We ran rev-vdW-DF2 on a two-dimensional (2D) nanosheet of La2GeI2 (space group R-3m) (3 monolayers) and found that its electron affinity is 4.63 eV. We ran DFT-LDA on an ordered AlP0.5Sb0.5(11-20) slab (space group R3m) (film thickness 8.2 Å) and found that its electron affinity is 4.45 eV. We ran HSE03 on an ordered Rb0.2Na0.8I(010) slab (space group C2/m) (film thickness 6.9 Å) and found that its electron affinity is 2.13 eV. When a Rb5H3Cl2(010) slab (space group C2/m) (film thickness 4.3 Å) is calculated with HSE12s (remark: doubtful: the cells may differ in a second way, such as a distortion that only some of them made, so their differences needn't come from the stated change), the electron affinity is 0.77 eV. When an ordered CdS0.2Se0.2Te0.6(11-20) slab (space group R3m) (film thickness 6.7 Å) is calculated with DFT (r2SCAN), the electron affinity is 3.81 eV. When a TiCaN2(100) slab (space group Pmmn) (film thickness 3.6 Å) is calculated with optB88-vdW, the electron affinity is 1.88 eV. When a two-dimensional (2D) nanosheet of ordered Hf0.75Ti0.25SSe (space group Cm) (2 monolayers) is calculated with rVV10, the electron affinity is 5.56 eV. When an ordered Mg0.5Hg0.5S(010) slab (space group Pmc21) (film thickness 7.0 Å) is calculated with DFT (PBEsol), the electron affinity is 4.56 eV.